DFT results

Task: estimate the derived from G0W0@r2SCAN result for GeISbTe<sub>2</sub> (space group No. 164) (start: r²SCAN).
Answer: calculated abs(E<sub>g</sub>(G0W0) − 0.8 eV) 0.32 eV